We ran r2SCAN+U on K2TiF5 (space group Pnma) and found that its average on-site force constant of K is 39 N/m, its average on-site force constant of Ti is 377 N/m and its average on-site force constant of F is 99 N/m.

When p-type carriers in YScO3 (space group R-3) is calculated with r2SCAN with spin–orbit coupling, the Seebeck coefficient α for a doping density of 1e+18/cm³ at 900 K is 903 μV/K, the Seebeck coefficient α for a doping density of 1e+19/cm³ at 900 K is 705 μV/K, the Seebeck coefficient α for a doping density of 1e+20/cm³ at 900 K is 506 μV/K and the Seebeck coefficient α for a doping density of 1e+21/cm³ at 900 K is 308 μV/K.